First-principles data

β-Si3N4(0001) with NH2 and NH coverages of 6.0 and 6.0 nm⁻², etch step (*N)2(*NH)SiCl + HCl(g) → (*N)(*NH)SiCl2 + *NH (HCl breaking the Si-N back bond (to *N)), supercell cross-section 1.50 nm²; HSE06-D3(BJ)//r²SCAN+rVV10 with a ωB97M-V cluster correction (remark: not checked against measurements; a proton is already shared or passed in the adsorbed state); initial-state adsorption energy Ead (negative for binding): -1.02 eV
amorphous Si2N2O with 1.7 NH2, 3.4 OH and 3.4 NH per nm², reaction NH2* + H2S → SH* + NH3 (surface group's replacement), 1.18 nm² cell; HSE06-D3(BJ)//r²SCAN+rVV10 (remark: not checked against measurements; one patch of a glass that a learned potential made); reactant Ead (negative for exothermic adsorption): -0.47 eV
bare Si(111), with adatoms and rest atoms (2×2), etch step CF3I(g) → CF3 (on 1 Si) + I (on 1 Si) (CF3I breaking its C-I bond), 1.54 nm² cell; RPBE//r²SCAN+rVV10 (remark: not checked against measurements); binding energy of the reactant on the surface before reaction (negative if bound): -0.18 eV; reaction energy from the separated reactants to the product: -2.41 eV
otherwise bare β2(2×4)-reconstructed InAs(001) surface, reaction AsH2C(CH3)3(g) + Cl* → AsHC(CH3)3* + HCl(g) (exchange with a surface group; the molecule's H atom bonds to the surface group's Cl atom, and the rest of the molecule stays on the surface) at a surface In atom at the trench's edge, neighbouring As site occupied by H, cell area 2.96 nm²; rev-vdW-DF2//r²SCAN+rVV10 (remark: not checked against measurements); pre-reaction adsorption energy, negative when bound: -0.84 eV; energy of the separated products relative to the separated reactants: 0.78 eV; reaction energy from separated reactants to adsorbed products, before desorption: 0.28 eV; E_des of the gaseous product: 0.50 eV
Ge(111) with every top Ge atom bearing a single F, etch step (*Ge)3GeF + NH3(g) → (*Ge)3Ge(NH2) + HF(g) (NH3 replacing F), 1.25 nm^2 surface supercell; RPBE//r²SCAN+rVV10 (remark: not checked against measurements); binding energy of the reactant on the surface before reaction (negative if bound): -0.22 eV; ΔE (separated reactants → separated products): 0.31 eV; reaction energy from the separated reactants to the adsorbed products, before desorption: 0.20 eV; desorption energy (E_des) of the gas-phase product: 0.11 eV
(10-10)-oriented AlN functionalized with a single NH2 at every surface Al site and a single H at every surface N site, reaction N-AlMe2* + NH2 → N-AlMe(CH2)* + NH3 (hydrogen abstraction by a radical; following N-H* + AlMe3 → N-AlMe2* + CH4; the grafted Al is bonded to one N and one NH2 of the surface), slab area 0.93 nm² per cell; r²SCAN+rVV10 (remark: not checked against measurements); reactant Ead (negative for exothermic adsorption): -0.38 eV
clean a-InGaZnO4 slab, reaction SiH(NMe2)3 → SiH(NMe2)2* + NMe2* (dissociative adsorption), slab area 1.16 nm² per cell; RPBE//r²SCAN+rVV10 (remark: not checked against measurements; includes a rearrangement of the surface; one patch of a glass that a learned potential made); reactant Ead (negative for exothermic adsorption): -0.45 eV
otherwise clean GaN(11-20) surface, reaction NH3(g) + C2H5* → NH2* + C2H6(g) (exchange with a surface group; the molecule's H atom bonds to the surface group's C atom, and the rest of the molecule stays on the surface) at a surface Ga atom, neighbouring N site occupied by H, cell area 1.14 nm²; ωB97M-V//r²SCAN+rVV10 (remark: not checked against measurements); pre-reaction adsorption energy, negative when bound: -1.89 eV; energy of the separated products relative to the separated reactants: 0.31 eV; reaction energy at the most stable site found, from separated reactants to separated products: -0.55 eV; reaction energy from separated reactants to adsorbed products, before desorption: -0.14 eV
(101) face of α-cristobalite (SiO2) bearing 4.9 single silanols (≡Si–OH) per square nanometre, reaction O-Sn(OMe)3* + H2O → O-Sn(OH)(OMe)2* + MeOH (co-reactant's ligand exchange; following O-H* + Sn(OMe)4 → O-Sn(OMe)3* + MeOH; the grafted Sn is bonded to one O and one OH of the surface), slab area 1.63 nm² per cell; HSE06-D3(BJ)//r²SCAN+rVV10 (remark: not checked against measurements); reactant Ead (negative for exothermic adsorption): -0.87 eV; reaction energy with reactants and products at infinite separation: 0.09 eV; reaction energy from separated reactants to separated products at the most favorable site found: -0.02 eV; reaction energy from isolated reactants to adsorbed products (before desorption): -0.79 eV; desorption energy E_des of the gaseous product: 0.88 eV
hydroxylated ZrO2(-111) (monoclinic) with 2.3 terminal OH, 2.3 bridging OH and 2.3 H2O per square nanometre, reaction O-H* + Zr(NMe2)4 → O-Zr(NMe2)3* + HNMe2 (first ligand exchange), periodic surface cell, 1.33 nm²; RPBE//r²SCAN+rVV10 (remark: not checked against measurements; other bonds change too); pre-reaction adsorption energy, negative when bound: 1.28 eV; energy of the separated products relative to the separated reactants: 0.53 eV; reaction energy from separated reactants to adsorbed products, before desorption: 1.26 eV
InF3(01-12) surface, ligand transfer F* + HI → I* + HF, which hands I to a top In atom (originally bonded to 6 F), 1.17 nm^2 surface supercell; RPBE//r²SCAN+rVV10 (remark: not checked against measurements); binding energy of the reactant on the surface before reaction (negative if bound): 0.13 eV; ΔE (separated reactants → separated products): -0.44 eV; reaction energy from the separated reactants to the adsorbed products, before desorption: -0.65 eV; desorption energy (E_des) of the gas-phase product: 0.20 eV
LaF3(0001) surface, ligand transfer F* + TiCl4 → Cl* + TiFCl3, which hands Cl to a top La atom (originally bonded to 9 F; already with 1 Cl in place of as many F), 1.33 nm^2 surface supercell; HSE06-D3(BJ)//r²SCAN+rVV10 (remark: not checked against measurements; other bonds change too); binding energy of the reactant on the surface before reaction (negative if bound): -1.42 eV; ΔE (separated reactants → separated products): -0.43 eV; reaction energy from the separated reactants to the adsorbed products, before desorption: -1.80 eV; desorption energy (E_des) of the gas-phase product: 1.38 eV